## Ni substituting for Ru at the Σ9 (221)[1-10] symmetric tilt grain boundary in CsCl-type RuAl, substituting for Ru 2.9 Å from the boundary plane, one solute atom per 0.80 nm²
r²SCAN results
remark: not checked against measurements
energy of the segregated solute minus that of the solute on a substitutional site in bulk RuAl: 0.04 eV

## Mg replacing Ru at the coincidence heterointerface of RuAl(110) and the Ti-terminated (111) face of TiN, areal solute density 1/1.64 nm⁻², commensurate 13:21 surface cells, θ = 11.3°, ε(TiN) = 1.7%, -1.2%
GGA-PBEsol results
remark: not checked against measurements; an idealized interface, with no sites tried inside the TiN
energy change on moving the solute from a substitutional site in bulk RuAl to the most stable segregation site: -0.12 eV